Calculated properties

| crystal | symmetry | functional | density of states within about 0.4 eV of the Fermi level [states/eV per atom] |
|---|---|---|---|
| Sn2Sc6N | Fm-3m | SCAN | 1.031 |